Simulation summary

Calculations on BaScAgTe3 (Cmcm) with hybrid DFT (HSE06) yield a calculated direct gap E$_g$,dir of 1.288 eV.

With HLE17, we obtain for ordered HfPtS$_{1.5}$Se$_{2.5}$ (No. 156) a calculated direct gap E$_g$,dir of 1.070 eV.

Calculations on VS2H (R3m) (+3% uniaxial strain along [1-100], other dimensions held) with GW (G0W0@HSE06) yield a calculated direct gap E$_g$,dir of 2.770 eV.

With HSE06+D3(BJ), we obtain for C12H8AuN5O3 (C2, No. 5) (+0.75% biaxial strain in the (001) plane) a calculated direct gap E$_g$,dir of 2.397 eV and a hole effective mass (harmonic mean over directions) of 1.528 m_e.